{"compound": "Nb3B2", "space_group": "P4/mbm", "method": "r²SCAN, harmonic", "lowest zone-centre optical mode frequency calculated with r2SCAN (negative if imaginary) [cm-1]": 193, "maximum Γ-point phonon frequency ω_max (r²SCAN, no non-analytic term correction) [cm-1]": 648, "softest cell-doubling zone-boundary phonon in r2SCAN (imaginary frequencies given as negative) [cm-1]": 115, "r²SCAN minimum phonon frequency (negative if imaginary, otherwise set to 0) [cm-1]": 0, "maximum phonon energy ħω_max (r²SCAN) [cm-1]": 648, "r²SCAN mean phonon frequency [cm-1]": 345}
{"compound": "lithium orthoantimonate", "space_group": "No. 13", "method": "DD-r²SCANH with spin-orbit coupling", "DD-r2SCANH minimum direct gap minus fundamental gap [eV]": 0.14}
{"compound": "Ba₆Y₂Fe₄O₁₅", "space_group": "No. 13", "method": "r²SCAN+U", "bulk elastic modulus [GPa]": 93}
{"compound": "Ca₃MgO", "space_group": "No. 221", "method": "r2SCAN", "magnetization M [μB/atom]": 0.00}
{"compound": "SrWN3", "space_group": "P1", "system": "(010) surface", "method": "r2SCAN", "remark": "may be polar", "specific surface energy [J/m2]": 1.22}
{"compound": "Ba5Y8Mn4O21", "space_group": "I4/m", "system": "(211) surface", "method": "r²SCAN+U", "remark": "may be polar", "specific surface energy [J/m2]": 1.18}
{"compound": "Ni2PdSe2", "space_group": "I4/mmm", "system": "(100) surface", "method": "r2SCAN", "work function φ [eV]": 5.28}
{"compound": "mercury telluride", "space_group": "No. 216", "system": "temperature: 300", "experimental value": "thermal conductivity = 2 W/(m K) (sphalerite, 300 K)", "method": "Boltzmann equation in PBEsol", "remark": "without scattering by electrons", "directionally averaged lattice thermal conductivity κl at 300 K from the phonon BTE with PBEsol force constants [W/m·K]": 1.89, "lattice thermal conductivity along the least conductive direction at 300 K (BTE, PBEsol) [W/m·K]": 1.89, "PBEsol-BTE phonon thermal conductivity anisotropy factor (maximum/minimum) at T = 300 K": 1.00}
{"compound": "NaAgGa₂O₄", "space_group": "No. 82", "method": "r2SCAN", "volumetric mass density [g/cm³]": 5.24, "E_hull (compound itself excluded from the hull) [meV/atom]": 49, "E_coh [eV per atom]": 4.32}
{"compound": "Li4HgBi3", "space_group": "P4/mmm", "system": "(104) surface", "method": "r²SCAN+rVV10", "work function φ [eV]": 3.77}
{"compound": "NaAcS₂", "space_group": "No. 166", "method": "HSE06", "atomic volume [A^3/atom]": 27.4}
{"compound": "Sr₂CaTeO₆", "space_group": "No. 14", "method": "r2SCAN", "largest eigenvalue of κ_lat (r2SCAN, phonon BTE, T = 300 K) [W/m·K]": 2.93}